First-principles data

AgAuSrSnCl6 (R3) by MACE-MPA-0 (machine-learned potential) => highest zone-centre vibration of the computed cell 232.8 cm⁻¹
HgTeSeS (C2/m) by HSE06+D3 => highest zone-centre vibration of the computed cell 343.8 cm⁻¹
tetragonal SnGeTe<sub>4</sub> (P-42c, no. 112) by DFT-PBEsol => highest zone-centre vibration of the computed cell 239.8 cm⁻¹
tetragonal VWO<sub>5</sub> (P4/n, no. 85) by r2SCAN+D3(BJ) => highest zone-centre vibration of the computed cell 1012 cm⁻¹, largest spin moment on one atom 0.746 μB
monoclinic Li<sub>2</sub>CrInO<sub>4</sub> (C2/m, no. 12) by PET-OMat-S (machine-learned potential) => highest zone-centre vibration of the computed cell 605.7 cm⁻¹
CaRu2S5O (Cm) by MACE-MPA-0 (machine-learned potential) (remark: doubtful: it relaxed to a cell whose proportions differ from the given one's by over 8%) => highest zone-centre vibration of the computed cell 422.3 cm⁻¹, energy of mixing from CaRu2O6 and CaRu2S6 in the P-31m structure 38.03 meV/atom
Na2SnZrSe2S2 (P2/m) by DFT (LDA) => highest zone-centre vibration of the computed cell 275.2 cm⁻¹
orthorhombic CaMgAu<sub>2</sub>Sn (F222, no. 22) by PET-MAD-S 1.6 (machine-learned potential) => highest zone-centre vibration of the computed cell 261.9 cm⁻¹
monoclinic Sr<sub>4</sub>PbTe<sub>3</sub>Se<sub>2</sub> (Cm, no. 8) by DFT-PBEsol => highest zone-centre vibration of the computed cell 150.5 cm⁻¹, energy of mixing from Sr4PbSe5 and Sr4PbTe5 in the I4/m structure 17.25 meV/atom, hole mass (harmonic mean over directions) 0.267 m_e
monoclinic ZrTiSe<sub>4</sub> (P2/m, no. 10) by r2SCAN+D3(BJ) => highest zone-centre vibration of the computed cell 288.1 cm⁻¹
monoclinic Na<sub>3</sub>RbAg<sub>2</sub>Bi<sub>2</sub> (Pm, no. 6) by DFT-r2SCAN => highest zone-centre vibration of the computed cell 173.7 cm⁻¹
CoGa2Se4 (I-42m), -0.75% biaxial strain in the (001) plane by PET-OMat-S+D3(BJ) (machine-learned potential) => highest zone-centre vibration of the computed cell 278.5 cm⁻¹, energy relative to the unstrained cell 0.603 meV/atom, mean in-plane stress, positive in tension -0.543 GPa